Computed values

Crystal & Method & Shortest bond from adsorbate Mo to surface Si [Å] & Shortest bond from adsorbate Mo to surface Mo [Å] & Mo-F bond length within the adsorbate [Å] \\
\hline
MoF/MoSi2(110) (tetragonal phase, Mo/Si-terminated) & rev-vdW-DF2 & 2.36 & 2.43 & 1.90 \\